| compound | symmetry | functional | formation energy per atom [eV atom⁻¹] |
|---|---|---|---|
| tetragonal Zn2BeCaO4 | I-42m, No. 121 | GGA-PBEsol | -2.12 |
| MgTiGa6 | P4/mmm | N12 | -0.31 |
| tetragonal TiCs2Br5I | I4mm, No. 107 | GGA-PBEsol | -1.63 |
| tetragonal Hg2PbMgS4 | I-42m, No. 121 | r²SCAN | -0.62 |